DFT results

Ga₂O₃ (amorphous), Ga atom (bonded to 4 O; 3.81 Å from the defect) at interstitial H (charge -1; as H on metal; nearest metals Ga at 1.6 Å, Ga at 1.8 Å, Ga at 3.3 Å, Ga at 3.3 Å and Ga at 3.4 Å)
functional: r2SCAN meta-GGA
remark: such values missed their lab check; a learned potential made the glass; usually not the lowest form at this charge
C_Q(⁷¹Ga): 13.5 MHz
η (EFG): 0.61

silicon, C-S pair (C_{Si}–S_{Si}), total magnetization (μB): 1 for q = +1, 0 for q = 0
functional: HSE06 hybrid DFT
remark: such energies were too low in their lab check
vertical luminescence energy for conduction-band electron capture, initial defect charge +1: 0.61 eV
E_opt (vertical), electron photoionization to the conduction band from charge 0: 0.83 eV
vertical emission energy for recombination of a valence band hole with the defect in charge state 0: 0.31 eV
vertical valence-band-to-defect transition energy, initial charge +1: 0.53 eV

hafnium dioxide [Pca2₁], Sc-Si pair (Sc_{Hf}–Si_{Hf}), charge -1, C1 symmetry, local vibrational mode: the 2nd highest of 2, mainly a stretch of O-Si
functional: r2SCAN meta-GGA
remark: the structure may be metastable in r2SCAN; may lie within the host's longitudinal optical band
proportion of the vibrational mode's kinetic energy carried by an O neighbour 1.67 Å away from the Si of the defect (greater share of 2 such neighbours): 0.51
proportion of the vibrational mode's kinetic energy carried by an O neighbour 1.67 Å away from the Si of the defect (lesser share of 2 such neighbours): 0.19
KE(defect Si)/KE(mode): 0.13
squared amplitude of the normalised mass-weighted eigenvector on one O atom at a distance of 1.71 Å from the defect Si: 0.05

bare Ge(100), with buckled dimers (p(2×2)), C atom (bonded to 3 H and O) of intact adsorbed SiMe3(OMe), coverage 0.78 per nm²
functional: HSE06 ΔSCF on r²SCAN+rVV10 geometries
remark: not checked against measurements
carbon 1s core-level binding-energy shift relative to C bonded to 3 H and O in gaseous Si(CH3)3OCH3: -0.62 eV

AlMo₃ [Pm3̄n], substitutional Ru impurity at the Mo site, element-rich limits at μ_i = μ_i(pure element) or where a vacancy formation energy reaches zero, other compounds neglected
functional: r2SCAN meta-GGA
remark: not checked against measurements
solution energy of Ru under Mo-rich conditions, relative to bulk Ru: 0.14 eV
solution energy of Ru under Al-rich conditions, relative to bulk Ru: -0.21 eV

amorphous GeSe, reaction Ge-Se + CH3OH → Ge-OCH3 + H-Se of one molecule with one Ge-Se bond, at one 2.42 Å bond picked as typical, with the attacked Ge bonded to 3 Se and 1 Ge, and the leaving Se to 2 Ge at an angle of 93° to the bond
functional: transition-state theory on r²SCAN+rVV10
remark: not checked against measurements; a learned potential made the glass; leaves out any barrier to the bond's final parting; a higher saddle may lie on the way; no tunnelling or back reaction
log₁₀(k_0/s⁻¹) at 900 °C, with the zero-point term absorbed into the prefactor k_0: 13.9

bare (0001)-oriented Ru, band of the skeletal bend at N bonded to two C and two Ru (mixed with the rock of CH3 bonded to N; symmetric Ru-N stretch of N bonded to two C and two Ru; the highest in wavenumber of 3 such; one mode per cell) at the reacting site before the step NMe2* + H* → HNMe2 (earlier: HNMe2 dissociates at a bond to H), 1.0 nm² supercell
functional: r²SCAN+rVV10
remark: not checked against measurements
infrared intensity I_⊥ (per cell, field perpendicular to the surface plane): 0.1 km/mol

ordered Hf₀.₅Zr₀.₅O₂ [Pc], La-vacancy pair (La_{Zr}–V_{O}), polar orthorhombic phase, Hf and Zr in alternate (001) planes, charge 0, spin 1/2, on the O site with 1 Hf and 2 Zr at a mean 2.11 Å, about C1 symmetry, nucleus: Hf with 7 O at 2.03 to 2.26 Å, 3.51 Å from the atom with the most spin
functional: DD-PBE0 on HSE06 geometries
atomic spin population (Voronoi partitioning): 0.006 electrons

SiH₃CH₃ on F-covered, Si-terminated TiSi₂(111) (C54 phase, F coverage 15.4 nm⁻²), 1.36 nm² surface supercell
functional: rev-vdW-DF2
remark: this method missed its lab check on clean surfaces; the surface itself rearranges; the layer rearranges into a lower form than its reference; the layer has a lower arrangement that the search missed; may include a further rebuilding of the surface; it binds differently on the clean surface
shift in adsorption energy vs. the clean surface (positive if weaker): 0.17 eV

h-BN [P63/mmc], B on N's site next to Be on B's site, at the measured lattice, charge 0, spin 1/2, about Cs symmetry, nucleus: Be with 3 N at 1.59 to 1.92 Å, part of the defect, 2.15 Å from the atom with the most spin
functional: DD-PBE0 on HSE06 geometries
⁹Be isotropic hyperfine interaction constant a: -6.40 MHz
dipolar hyperfine coupling constant T of ⁹Be (A∥ = a_iso + 2T): -1.63 MHz
atomic spin population (Voronoi partitioning): 0.088 electrons

step RhCl₃* + B* → RhCl₂* + BCl* on Rh(111) with a preadsorbed B coverage of 23.8 nm⁻², 1.01 nm² surface supercell
functional: r²SCAN+rVV10//rev-vdW-DF2
remark: the same calculation in rev-vdW-DF2 missed its lab check on clean surfaces' barriers; the surface itself rearranges; the layer rearranges into a lower form than its reference; an adsorbed state may be short-lived; it may split as it lands; the layer has a lower arrangement that the search missed; the barrier may be too high, as the path starts above the reactants' lowest state; the slab's lower magnetic state isn't used
barrier height from the separately adsorbed reactants: 1.40 eV

interstitial H in amorphous In-Sn oxide (In:Sn = 9:1), mean over samples
functional: DD-PBE0
remark: a learned potential made the glass; the activation energy is too high, to judge by measurements on In-Ga-Zn oxides
long-range diffusion barrier relative to the most stable site, q = +1: 1.24 eV